marcasite-type FeSe2 in Pnnm, -1% biaxial strain in the (010) plane by PBE => calculated band gap 0.39 eV; vs experimental value: unstrained FeSe2 (Pnnm): band gap 0.9 eV